Simulation summary

NdRu2CP (space group Cmcm, No. 63) was studied in DFT (PBEsol), where its electronic DOS in a window of about ±0.2 eV centered on the Fermi energy equals 1.269 states/eV per atom, its spin polarization ratio near the Fermi energy equals 67.31 % and its highest spin moment of any atom equals 2.920 μ_B.
HfSiC2 (space group Pmm2, No. 25) was studied in DFT (PBEsol), where its electronic DOS in a window of about ±0.2 eV centered on the Fermi energy equals 0.374 states/eV per atom and its average v_F equals 5.920 10⁵ m/s.
TaS2 (space group R-3m) (-3% uniaxial strain along [11-20]) was studied in r2SCAN+D3(BJ), where its electronic DOS in a window of about ±0.2 eV centered on the Fermi energy equals 0.468 states/eV per atom, its average v_F equals 5.649 10⁵ m/s, its strain energy E_s equals 9.551 meV atom⁻¹ and its uniaxial normal stress (compression negative) equals -5.267 GPa.
Within DFT (LDA), Zr2PdSi2 (space group Immm, No. 71) (6 GPa) is found to have an electronic DOS in a window of about ±0.2 eV centered on the Fermi energy of 0.623 states/eV per atom.